## In<sub>3</sub>GaO<sub>6</sub> [R3, rhombohedral], under uniaxial strain of -2.4% in the [0001] direction
PBE results
strain averaged over the two transverse directions: 0.587 %

## Ba<sub>3</sub>Si<sub>6</sub>N<sub>2</sub>O<sub>12</sub> [P-3, trigonal], under uniaxial strain of +1% in the [1-100] direction
r2SCAN results
strain averaged over the two transverse directions: -0.262 %

## SrCaO2 [P-6m2], +1% uniaxial strain along [1-100]
PBEsol results
strain averaged over the two transverse directions: -0.235 %

## Na<sub>5</sub>LiSe<sub>6</sub> [P-62m, hexagonal], under uniaxial strain of +0.8% in the [001] direction
PBEsol results
strain averaged over the two transverse directions: -0.193 %

## BaSr<sub>2</sub>Ti<sub>3</sub>O<sub>9</sub> [P4/mmm, tetragonal], under uniaxial strain of +1.5% in the [110] direction
PBEsol results
strain averaged over the two transverse directions: -0.341 %

## ScTaPd<sub>6</sub> [P4/mmm, tetragonal], under uniaxial strain of +3% in the [110] direction
PBEsol results
strain averaged over the two transverse directions: -0.858 %

## 1T-VTe2 [P-3m1], +1% uniaxial strain along [0001]
PBE+D3(BJ) results
strain averaged over the two transverse directions: -0.228 %

## SnSTe [P3m1, trigonal], under uniaxial strain of +2% in the [0001] direction
r2SCAN+D3(BJ) results
strain averaged over the two transverse directions: -0.217 %